First-principles data

With a learned potential, quasi-harmonic to first order, on a structure that the potential relaxed and DFT didn't, we obtain for AgMg2GaTe4 (I-42m) a thermal expansion along c at 300 K by a learned potential of -0.4 10⁻⁶/K.